Calculated properties

crystal  case  functional  smallest Ir–C separation [angstrom]  distance between Ir and N [angstrom]
gaseous IrCp(CO)(NCMe)⁺  doublet, rearranged, cation of: (acetonitrile)(carbonyl)(cyclopentadienyl)iridium  ωB97X-D3(BJ)  1.906  2.031